Computed values

At the transition-state theory on optB88-vdW//r2SCAN+rVV10 (no better than guessing on published processes) level, the initial uptake of tris(acetylacetonato)ruthenium with no inhibitor on pristine Ru(0001) compared to a-HfO2 with a surface OH density of 6.7 per nm² (precursor pressure at the surface 10 Pa) (remark: r2SCAN+rVV10 missed its lab check on sticking probabilities; first steps on ideal surfaces, not a film's selectivity; one patch of a glass that a learned potential made; the limits are for a further step that takes 1 s or no time; this approach missed its lab check on selectivity; uptake on Ru(0001) may be too high) shows a lower limit of log10 of the uptake rate on Ru(0001) over that on HfO2 (150 °C) of 0.0 and a upper limit of log10 of the uptake rate on Ru(0001) over that on HfO2 (150 °C) of 4.9.